Computed values

We ran DFT (PBEsol) on the (010) surface plane of TiTaO4 (titanium tantalum oxide) (space group Cmmm) (film thickness 10.1 Å) and found that its DOS within ~0.2 eV of EF is 0.441 states/eV per atom, its spin polarization around the Fermi energy is 63.36 % and its largest on-site spin moment is 0.535 μB.

When the (11-20) surface of PtCuAl4 (space group R-3m) (4.1 Å film) is calculated with DFT (PBEsol), the DOS within ~0.2 eV of EF is 0.619 states/eV per atom.

We ran DFT (r2SCAN) on Hf4ZrN5 (hafnium zirconium nitride) (space group Immm) and found that its DOS within ~0.2 eV of EF is 0.279 states/eV per atom.

We ran DFT (PBE) on the Cu-Sn compound CuSn4 (space group Ccce) and found that its DOS within ~0.2 eV of EF is 0.416 states/eV per atom.

We ran optB86b-vdW on a film with its surfaces parallel to the (110) planes of Pd-Zn-Al compound PdZnAl (about 8 Å thick, with gallium in place of the outermost zinc) and found that its DOS within ~0.2 eV of EF is 0.445 states/eV per atom.

When the (100) surface of NbW2 (space group Fmmm) (4.8 Å film) is calculated with vdW-DF-cx, the DOS within ~0.2 eV of EF is 1.399 states/eV per atom.

We ran DFT (PBE) on the Ti-Mo compound TiMo6 (space group C2/m) and found that its DOS within ~0.2 eV of EF is 0.610 states/eV per atom.

When the (10-10) surface plane of TiMoN2 (titanium molybdenum nitride) (space group P-3m1) (film thickness 9.8 Å) is calculated with DFT (LDA), the DOS within ~0.2 eV of EF is 0.442 states/eV per atom.

We ran DFT (PBE) on the (0001) surface plane of Fe-Pt-Ni compound Fe2PtNi9 (space group P-3m1) (film thickness 18.6 Å) and found that its DOS within ~0.2 eV of EF is 1.125 states/eV per atom, its spin polarization around the Fermi energy is -64.30 % and its largest on-site spin moment is 3.083 μB.

We ran DFT (PBE) on the Zr-Ti-Sn compound ZrTiSn2 (space group Pmn21) and found that its DOS within ~0.2 eV of EF is 0.385 states/eV per atom.

We ran DFT (r2SCAN) on NiSi2 (space group Fm-3m) and found that its DOS within ~0.2 eV of EF is 0.279 states/eV per atom and its average Fermi velocity is 6.929 10⁵ m/s.

We ran DFT (PBE) on the (10-10) surface plane of Ti-Al compound TiAl (space group P-3m1) (film thickness 7.7 Å) and found that its DOS within ~0.2 eV of EF is 1.099 states/eV per atom.

When the (110) surface plane of NbC (niobium carbide) (space group F-43m) (film thickness 5.1 Å) is calculated with DFT (LDA), the DOS within ~0.2 eV of EF is 0.570 states/eV per atom.

When the (100) surface plane of Ni-Fe compound NiFe (space group C2/m) (film thickness 4.1 Å) is calculated with DFT (LDA), the DOS within ~0.2 eV of EF is 1.181 states/eV per atom, the spin polarization around the Fermi energy is -71.98 % and the largest on-site spin moment is 2.961 μB.

We ran DFT (r2SCAN) on the (100) surface plane of Ti-W compound TiW (space group Cmmm) (film thickness 9.4 Å) and found that its DOS within ~0.2 eV of EF is 1.330 states/eV per atom.

We ran DFT (PBE) on ZrTa4C5 (zirconium tantalum carbide) (space group Immm) and found that its DOS within ~0.2 eV of EF is 0.277 states/eV per atom.